compound, symmetry, functional, density of states within about 0.2 eV of the Fermi energy [states/eV per atom]
IrPt₃, No. 123, SCAN+rVV10, 1.366